Computed values

- otherwise H-terminated Si(001)-(2×1), reaction GeH4(g) → GeH3* + H* (dissociative adsorption) at neighbouring atoms of two dimers in one row (bare Si and bare Si), 2.36 nm² cell: r2SCAN+rVV10 (remark: this method missed its lab check on barriers; the saddle may be that of another motion) activation energy from the adsorbed state 0.02 eV, transition-state energy relative to the separated reactants -0.13 eV, reverse barrier height Eb,rev 2.48 eV
- a-SiO2 with 4.1 OH/nm², etch step (*O)SiF3 + H2O(g) → *OH + SiF3(OH)(g) (H2O breaking the last Si-O back bond; once the site has reacted with 2 HF), at a site where one Si atom starts bonded to F at 1.56, F at 1.57, F at 1.57, O at 1.60 Å, 1.45 nm² cell: ωB97M-V//r2SCAN+rVV10 (remark: r2SCAN+rVV10 missed its lab check on barriers; one patch of a glass that a learned potential made; one site of one small amorphous model; the surface is metastable, as it has a lower form) activation energy from the adsorbed state 1.24 eV, transition-state energy relative to the separated reactants 0.75 eV, ETS − E_products(ads) 1.09 eV